[RS-DDH] calcium bromide (Fm-3m): computed band gap = 6.1 eV
[rVV10] SnSiC (P-3m1), -1.5% uniaxial strain along [1-100]: computed band gap = 0.0 eV